Simulation summary

* cubic ScRhCuMg in F-43m, no. 216: PET-OMAD-S (machine-learned potential) E_form -0.48 eV per atom
* NaAgIn2Se3Te in P1: DFT-PBEsol (remark: doubtful) ε_∞ (isotropic average) 8.225, long-wavelength refractive index n_∞ averaged over polarisation directions 2.868
* tetragonal SrNb2Ir2 in I4/mmm, no. 139: DFT-PBEsol DOS near E_F (about ±0.2 eV) 0.492 states/eV per atom, shear modulus (VRH average) 57.49 GPa, isotropic Young's modulus in the Voigt–Reuss–Hill (VRH) scheme 152.6 GPa, elastic stiffness c11 243.3 GPa, elastic stiffness c12 119.8 GPa, elastic stiffness c13 104.0 GPa
* orthorhombic AgCu2PS4 in Pmn21, no. 31, ε_biax = +1.6% in the (001) plane, all other strains zero: DFT-HSE06 computed min. direct gap 2.471 eV
* tetragonal AgMgAsS4 in I-4, no. 82: evGW0@r²SCAN computed E_gap 3.18 eV
* L21 MnFe2Si, ε_biax = +1.6% in the (110) plane, all other strains zero: DFT-PBEsol (remark: without LO-TO splitting) highest optical phonon frequency at Γ 341 cm⁻¹
* orthorhombic ZnSn3O4 in Pmm2, no. 25: r²SCAN+rVV10 computed min. direct gap 1.882 eV
* tetragonal Cd2SiO4 in I4/mmm, no. 139: DFT-r2SCAN density 7.205 g/cm^3, average distance from each atom to its closest neighbor 1.926 Å, lattice parameter a 3.519 Å, c-axis lattice parameter 11.80 Å, Cd-site bond length averaged over the 9 nearest neighbours 2.475 Å
* SrCaPt2Zn in Imm2: DFT-HSE06 (remark: without LO-TO splitting) highest optical phonon frequency at Γ 192 cm⁻¹
* orthorhombic AgCuAu2 in Pmm2, no. 25: DFT-PBEsol (remark: without LO-TO splitting) highest optical phonon frequency at Γ 188 cm⁻¹
* orthorhombic LaAgSi2 in Cmcm, no. 63: DFT-HSE06 E_form -0.59 eV per atom
* hexagonal CaYPd4Mg2 in P-6m2, no. 187: DFT-PBEsol resistivity ρ at 300 K 11.6 μΩ·cm